{"formula": "Al₅As₄InP₂", "sg": "#156", "case": "pressurized to 6 GPa", "xc": "hybrid DFT (HSE06)", "computed energy band gap [eV]": 2.2}
{"formula": "C18H4I4N4S4", "sg": "P-1", "case": "at 2 GPa", "xc": "TASK", "harmonic average of the effective mass of holes over crystal directions [m₀]": 2.889}
{"formula": "Br₆Cs₂KMo", "sg": "#225", "xc": "hybrid DFT (HSE06)", "computed energy band gap [eV]": 3.4}
{"formula": "Ag2CdSiTe4", "sg": "Aem2", "xc": "DFT (r2SCAN)", "energy relative to the I4̄2m ordering [meV per atom]": 73.77}
{"formula": "RuSiZr", "sg": "#189", "xc": "SG4", "density of states N(E) averaged over approximately EF ± 0.2 eV [states/eV per atom]": 0.449}
{"formula": "CH₇N₇O₄", "sg": "#7", "case": "pressurized to 1.5 GPa", "xc": "rVV10", "computed direct band gap [eV]": 1.882}
{"formula": "BaO₉Sr₂Ti₃", "sg": "#164", "case": "biaxially strained by +1.6% in the (0001) plane", "xc": "DFT (r2SCAN)", "harmonic average of the effective mass of holes over crystal directions [m₀]": 1.249, "energy relative to the unstrained structure [meV per atom]": 7.040, "average in-plane stress (tensile positive) [GPa]": 5.976}
{"formula": "Cr3Pt4", "sg": "I4/mmm", "xc": "DFT-LDA", "density of states N(E) averaged over approximately EF ± 0.2 eV [states/eV per atom]": 1.038}
{"formula": "Hg2ZnSeTe2", "sg": "P3m1", "case": "at 6 GPa", "xc": "Stillinger-Weber (force field)", "mean atomic volume [Å³ per atom]": 27}
{"formula": "S₄SnTi", "sg": "#82", "xc": "GLLB-SC", "harmonic average of the effective mass of holes over crystal directions [m₀]": 0.887}
{"formula": "As₆Ga₅In₂Sb", "sg": "#160", "xc": "PET-OMat-S (machine-learned potential)", "lowest optical phonon frequency at Γ (imaginary shown as negative) [cm-1]": 26.61}
{"formula": "Sc2InAl2N5", "sg": "P-1", "xc": "N12", "computed energy band gap [eV]": 1.7}